Q: What does HSE give for Ag4SnGe (P1)?
A: The volume per atom is 18.9 Å^3/atom.

Task: estimate the r²SCAN result for CsRbH₂I₄ (I422).
Answer: volume per atom 40.8 Å^3/atom

Task: estimate the GGA-PBEsol result for GaAl₆N₃As₄ (C2/m).
Answer: volume per atom 15.2 Å^3/atom

Q: What does sX-LDA give for scheelite strontium tungstate (I4₁/a)?
A: The volume per atom is 13.8 Å^3/atom.

Q: What does vdW-DF3-opt2 give for MgZn₄SSe₄ (I4̄m2) (-1% uniaxial strain along [001])?
A: The volume per atom is 22.7 Å^3/atom.

Q: What does MACE-MPA-0 (machine-learned potential) give for Cd₂HgZnS₄ (Pmm2)?
A: The volume per atom is 24.8 Å^3/atom.

Task: estimate the r2SCAN+D3(BJ) result for YSbO4 (P21/c).
Answer: volume per atom 12.9 Å^3/atom

Task: estimate the rMS-RPBEl result for YSc₂AlN₄ (Pm).
Answer: volume per atom 13.9 Å^3/atom